Calculated properties

With r²SCAN, we obtain for barium hydride bromide (BaHBr) (space group No. 129) a volumetric mass density of 4.73 g/cc, an energy above the convex hull of competing phases of -47 meV/atom and a cohesive energy E$_c$ of 3.57 eV per atom. Experiment gives BaHBr (P4/nmm) a density of 4.69 g/cm³ (PbFCl type).

With r²SCAN, we obtain for silver aluminum sulfide (AgAlS$_2$) (space group No. 156) an electron band mass of 0.27 mₑ.

Calculations on LiCa$_4$(BO$_3$)$_3$ (space group No. 9) with HSE06 yield a calculated minimum direct band gap of 5.99 eV.

With r²SCAN, we obtain for Li$_2$PtH$_2$ (space group No. 71) a spin polarization of the current (negative for minority spin) of 0.0 %.

With r²SCAN, we obtain for TiPd$_3$ (space group No. 194) a width of the photon-energy interval showing hyperbolic behaviour of 0.00 eV, a C* of 2, a lightness L* of 83, a CIELAB a* of 2, a color coordinate b* of -1 and a smallest principal plasma frequency ħω_p of 2.71 eV.

With phonons alone in r2SCAN, at 300 K, we obtain for YRh$_2$In (space group No. 225) a r2SCAN electron mean free path at 300 K of 27.3 nm.

Calculations on Rb$_2$LiAlH$_6$ (space group No. 225) with rev-vdW-DF2 yield a ΔE$_f$ of -0.3 eV per atom.

With PBEsol, at 300 K with vibrations, we obtain for NdOs$_2$B$_2$ (space group No. 70) a V(300 K) from PBEsol including phonons of 14.92 Å^3/atom.

Calculations on Sm$_2$MoSiO$_8$ (space group No. 82) with r²SCAN (remark: without LO-TO splitting) yield a highest Γ-point phonon frequency of 909 cm⁻¹.

Calculations on NaZrIn$_2$ (space group No. 123) with GGA-PBE yield a volumetric mass density of 5.89 g/cc, an energy above the convex hull of competing phases of 72 meV/atom, a cohesive energy E$_c$ of 3.14 eV per atom and a density of states at the Fermi energy of 0.69 per eV per atom.

Calculations on InGeTe3 (space group R-3) with r2SCAN+rVV10 yield a highest hole effective mass in any crystal direction of 1.01 mₑ, an energy separation to the next band at the valence band maximum of 0.43 eV, a smallest splitting between the lowest and next conduction bands near the conduction band minimum of 0.38 eV, a smallest energy separation to the next band among states near the valence band maximum of 0.00 eV and a mean in-plane effective mass of holes m$_h$* of 0.41 mₑ.

Calculations on CdZnOF2 (space group R3m) with rev-vdW-DF2 yield a ΔE$_f$ of -1.8 eV per atom.

With r²SCAN, we obtain for LiMoZn$_6$ (space group No. 225) a ΔE$_f$ of -0.2 eV per atom.

Calculations on NaRh$_2$O$_3$(OH) (space group No. 11) with r²SCAN yield a net magnetic moment μ of 0.0 μB/atom.

Calculations on Rb7Au5O2 (space group Immm) with HSE06 yield a calculated minimum direct band gap of 1.67 eV.

Calculations on Cs$_6$PdAu$_4$H$_{18}$ (space group No. 139) with a learned potential, harmonic, on a structure that the potential relaxed and DFT didn't yield a lowest Γ-point optical phonon frequency from a machine-learned potential (negative if imaginary) of 27 cm⁻¹, a highest zone-centre mode wavenumber from an ML force field neglecting LO/TO splitting of 2096 cm⁻¹, a lowest phonon frequency at cell-doubling wavevectors from a machine-learning potential (negative if imaginary) of 15 cm⁻¹, an imaginary soft-mode frequency from an ML potential (most negative value, 0 if none) of 0 cm⁻¹, a highest phonon frequency from a machine-learned interatomic potential of 2098 cm⁻¹ and a first moment of the normalised phonon DOS from a machine-learned potential of 685 cm⁻¹.

Calculations on TaCuGa (space group Cmcm) with r2SCAN, from the Fermi surface yield a mean plasma frequency of 2.55 eV.

Calculations on BeIn2Si4As8 (space group I-4) with r2SCAN+rVV10 yield a volumetric mass density of 4.71 g/cc, an energy above the convex hull of competing phases of 42 meV/atom and a cohesive energy E$_c$ of 3.71 eV per atom.

Calculations on YMgAg (space group P-62m) with r²SCAN yield a flat-surface absorptance averaged over the solar spectrum of 34 %, a −Re(ε)/Im(ε) at a wavelength of 450 nm of 0.70, a reflectivity at 450 nm of 58 % and a polarised reflectance contrast ΔR at 450 nm of 1 points.

Calculations on LiTiNi$_2$ (space group No. 225) (wavelength: 295, thickness: 10) with r²SCAN yield a color coordinate b* of -6, a C* of 7, a flat-surface absorptance averaged over the solar spectrum of 40 %, a visible light transmission (VLT) at 10 nm film thickness of 23 %, a width of the photon-energy interval showing hyperbolic behaviour of 0.00 eV and a polarised reflectance contrast ΔR at 295 nm of 0 points.

Calculations on AgBiCdSe3 (space group P3m1) with r2SCAN+rVV10 yield a volumetric mass density of 7.68 g/cc, an energy above the convex hull of competing phases of 32 meV/atom and a cohesive energy E$_c$ of 2.96 eV per atom.

Calculations on Na$_2$SnSe$_3$ (space group No. 14) with Pollmann-Büttner model on r2SCAN+rVV10, with the ions' screening yield a direct exciton binding energy including phonon screening of 0.0560 eV and a direct-exciton radius r$_{exc}$ including lattice polarization of 14.6 Å.

With HSE06, we obtain for LuScS$_3$ (space group No. 161) a calculated E$_g$ of 3.0 eV.

Calculations on Pt$_5$Zn$_3$ (space group No. 65) with r²SCAN yield a flat-surface absorptance averaged over the solar spectrum of 35 %, a −Re(ε)/Im(ε) at a wavelength of 532 nm of 0.23, a reflectivity at 532 nm of 60 %, a visible light transmission (VLT) at 10 nm film thickness of 19 % and a polarised reflectance contrast ΔR at 532 nm of 4 points.